Compound & Space group & Functional & N(E_F) including spin-orbit coupling [per eV per atom] \\
\hline
La5RuSn2 & Pbam & r2SCAN & 0.87 \\
CuPbTl2Cl6 & I4mm & r2SCAN+rVV10 & 0.15 \\